Calculated properties

PET-MAD-S 1.6 (machine-learned potential) run on SrB₂S₄ (R3̄, No. 148) finished: energy of formation = -1.13 eV per atom
LAK run on Ba4RhAg3 (R-3m) (remark: doubtful: it includes the strain energy of another functional's geometry) finished: energy of formation = -0.20 eV per atom